Calculated properties

## SrCa3Sn2 (Pmc21), (011) surface, ending in CaSn over Sr, from the bulk band edges
HSE06 results
EA: 2.66 eV

## orthorhombic rubidium platinum sulfide (Rb2Pt3S4) (Fmmm, #69), (001) surface plane, outermost layer Rb, subsurface 2 S, from the bulk band edges
r2SCAN+rVV10 results
EA: 1.93 eV

## trigonal potassium sodium thorium fluoride (KNaThF6) (P-3, #147), (0001) surface plane, outermost layer K, subsurface 3 F, from the bulk band edges
r²SCAN results
EA: 0.25 eV

## monoclinic K2Zn2Si8O19(100) surface (C2, #5), outermost layer O, subsurface ZnSiO, from the bulk band edges
r²SCAN results
EA: 1.76 eV